Simulation summary

the reaction MoBr* + H* → Mo* + HBr* on Mo(321) | r2SCAN+rVV10//rev-vdW-DF2 (remark: the same calculation in rev-vdW-DF2 missed its lab check; no saddle, and the path may rise further; the top lies below the separated reactants or products) | E$_{max}$(proposed path) − ΣE(separately adsorbed reactants): 2.03 eV
elementary step HBr(ads) + O(ads) → OH(ads) + Br(ads) on W(110) | RPBE//rev-vdW-DF2 (remark: no saddle, as the path falls straight to the products; the top lies below the separated reactants or products) | E$_{max}$(proposed path) − ΣE(separately adsorbed reactants): -0.01 eV
the reaction ZnCl* + H* → Zn* + HCl* on Rh(111) | RPBE//rev-vdW-DF2 (remark: no saddle, and the path may rise further) | E$_{max}$(proposed path) − ΣE(separately adsorbed reactants): 1.58 eV
MoI$_{4}$ + SiH$_{3}$ → MoI$_{3}$ + SiH$_{3}$I reaction with all species adsorbed on the Si-terminated (112) surface of the tetragonal phase of MoSi$_{2}$ | RPBE//rev-vdW-DF2 (remark: a lower path, on which other bonds change too, may exist; no saddle, as the path falls straight to the products; further bonds break past the saddle) | E$_{max}$(proposed path) − ΣE(separately adsorbed reactants): 0.61 eV